Calculated properties

Ca2Cu3Zn [Fmmm, no. 69] by r²SCAN -> optical absorption per unit volume of a small spherical particle in water between 400 and 700 nm 26 μm²/μm³, optical absorption per unit volume of a small spherical particle in water between 700 and 1350 nm 8.3 μm²/μm³
Na3EuTi2Nb2O12 [P1] by r²SCAN -> shortest Ti–O bond length 1.82 angstrom, shortest Nb–O bond length 1.85 angstrom, shortest Na–O bond length 2.30 angstrom, shortest Eu–O bond length 2.33 angstrom
MoPdPt [Pmmn] by r²SCAN -> Mo 4d partial density of states at the Fermi level per eV per Mo atom 1.08, Pd 4d partial density of states at the Fermi level per eV per Pd atom 0.35, Pt 5d partial density of states at the Fermi level per eV per Pt atom 0.35
In2GaTe4 [I-42m] by r²SCAN+rVV10 -> CIE 1976 lightness 64, colour parameter a* 2, color parameter b* -7, chroma (C*_ab) 8